First-principles data

At the r2SCAN meta-GGA level, Bi substituting for Zr (6-fold site) in Zr3Ge2SiN8 (Imm2) (1 in 6) (remark: doubtful: it relaxed to a cell whose proportions differ from the given one's by over 8%) shows a theoretical largest gap near E_F of 1.413 eV and a theoretical ε(lowest unoccupied) − ε(highest occupied) of 0.000 eV.
At the HSE06 hybrid DFT level, Zn substituting for B in GaAl2BP4 (P3m1) (1 in 4) shows a theoretical largest gap near E_F of 0.991 eV and a theoretical ε(lowest unoccupied) − ε(highest occupied) of 0.000 eV.
At the HSE06 hybrid DFT level, Pb2TiSnO6 (R3) (remark: doubtful: it relaxed to a cell whose proportions differ from the given one's by over 8%) shows a theoretical largest gap near E_F of 3.759 eV and a theoretical ε(lowest unoccupied) − ε(highest occupied) of 3.759 eV.
According to DFT (PBEsol), Al_In (site 4 of 5) in In7GaP6Sb2 (Cm, #8) (1 in 14) has a theoretical largest gap near E_F of 0.319 eV and a theoretical ε(lowest unoccupied) − ε(highest occupied) of 0.319 eV.
At the PBEsol0 level, a neutral O vacancy (site 1 of 6) in HfTi2O6 (P1) (36-atom cell) shows a theoretical largest gap near E_F of 2.749 eV, a theoretical ε(lowest unoccupied) − ε(highest occupied) of 2.454 eV, a net magnetic moment of the simulation cell (spin only) of 2 μ_B and a largest local magnetic moment (spin contribution) of 0.676 μ_B.
According to HSE06 hybrid DFT, Ge_Hf^{0} in HfGeO4 (P21212, #18) (24-atom cell) has a theoretical largest gap near E_F of 4.165 eV and a theoretical ε(lowest unoccupied) − ε(highest occupied) of 4.165 eV.
According to HSE06 hybrid DFT, P substituting for Te in Ag2TeI4 (I4/m) (1 in 4) has a theoretical largest gap near E_F of 1.674 eV, a theoretical ε(lowest unoccupied) − ε(highest occupied) of 1.674 eV, a net magnetic moment of the simulation cell (spin only) of 1 μ_B and a largest local magnetic moment (spin contribution) of 0.388 μ_B.
At the DFT (PBEsol) level, V_Se^{0} (site 3 of 3) in MgZn7S5Se3 (Cm, #8) (32-atom cell) shows a theoretical largest gap near E_F of 1.621 eV and a theoretical ε(lowest unoccupied) − ε(highest occupied) of 1.621 eV.
At the r2SCAN meta-GGA level, V_Ga^{0} in In3Ga2P2Sb3 (C2, #5) (30-atom cell) shows a theoretical largest gap near E_F of 0.433 eV and a theoretical ε(lowest unoccupied) − ε(highest occupied) of 0.000 eV.
At the HSE06 hybrid DFT level, Mg substituting for Li in Na2LiRhH6 (Fm-3m) (1 in 4) shows a theoretical largest gap near E_F of 2.734 eV and a theoretical ε(lowest unoccupied) − ε(highest occupied) of 0.000 eV.
At the HSE06 hybrid DFT level, P substituting for Sn in Si2GeSn (P-4m2) (1 in 8) shows a theoretical largest gap near E_F of 0.712 eV and a theoretical ε(lowest unoccupied) − ε(highest occupied) of 0.000 eV.
According to DFT (PBEsol), a neutral Cu interstitial in CaCoS2O8 (C2/m) (36-atom cell) has a theoretical largest gap near E_F of 1.023 eV and a theoretical ε(lowest unoccupied) − ε(highest occupied) of 0.000 eV.